cubic aluminium arsenide was studied in DFT-PBE, where its directionally averaged hole effective mass (harmonic mean) equals 0.236 m_e.

gamma-dimagnesium silicate (+2.4% uniaxial deformation along [001]) was studied in DFT-PBEsol (remark: doubtful), where its directionally averaged hole effective mass (harmonic mean) equals 4.670 m_e.

Within DFT-r2SCAN, Ga2AlNAs2 (I-4m2, No. 119) is found to have a directionally averaged hole effective mass (harmonic mean) of 0.151 m_e.

Within DFT-PBEsol, zincblende gallium monophosphide (-1.5% (001) biaxial strain) is found to have a directionally averaged hole effective mass (harmonic mean) of 0.210 m_e, a GH of 53.15 GPa, an aggregate Young's modulus Y (VRH) of 133.5 GPa, an elastic strain energy of 4.170 meV atom⁻¹ and an average in-plane stress (σxx + σyy)/2 (tensile > 0) of -2.219 GPa. Measurements on unstrained GaP (F-43m) find a hole mass of 0.67 m_e (300 K), a shear modulus of 56 GPa (polycrystal, 298 K) and a Young's modulus of 140 GPa.

rock-salt SrS (Fm-3m) was studied in DFT-r2SCAN, where its directionally averaged hole effective mass (harmonic mean) equals 0.560 m_e.

Within DFT-r2SCAN, thallium monochloride (Fm-3m, No. 225) is found to have a directionally averaged hole effective mass (harmonic mean) of 0.477 m_e. As measured, TlCl (phase not stated) has a hole mass of 0.98 m_e (transverse, polaron mass, 100 ellipsoid, at 5 K or lower, cyclotron resonance).

B1 calcium monosulfide (P = 2 GPa) was studied in DFT-PBEsol, where its directionally averaged hole effective mass (harmonic mean) equals 0.462 m_e, its GH equals 44.73 GPa, its aggregate Young's modulus Y (VRH) equals 110.6 GPa, its elastic constant C11 equals 159.5 GPa and its elastic constant C12 equals 25.02 GPa.

Within PBEsol+D3(BJ), perovskite potassium trifluoromagnesate (Pm-3m, No. 221) (P = 6 GPa) (remark: doubtful) is found to have a directionally averaged hole effective mass (harmonic mean) of 2.209 m_e.

GaBNP (P3m1, No. 156) (-1.5% (0001) biaxial strain) was studied in DFT-PBE, where its directionally averaged hole effective mass (harmonic mean) equals 0.400 m_e.

NaTaN2 (R-3m, No. 166) was studied in DFT-PBE (remark: doubtful), where its directionally averaged hole effective mass (harmonic mean) equals 0.354 m_e.

Within DFT (LDA), CsSnAs (P63mc, No. 186) is found to have a directionally averaged hole effective mass (harmonic mean) of 0.210 m_e, a GH of 18.17 GPa, an aggregate Young's modulus Y (VRH) of 45.62 GPa, an elastic constant C11 of 53.08 GPa and an elastic constant C12 of 20.94 GPa.

hexagonal trilithium phosphide was studied in DFT-PBE, where its directionally averaged hole effective mass (harmonic mean) equals 0.648 m_e.